orthorhombic CsLa2CuSe4 [Cmcm], Sb(Se) (next to 1 Cu), 1 out of 16 by DFT (r2SCAN) -> length of lattice vector a 4.339 Å, unit-cell parameter b 15.28 Å, lattice constant c 14.92 Å, mean nearest-neighbor distance d_NN of the dopant site 2.530 Å, atomic volume change ΔΩ/Ω_0 1.312 %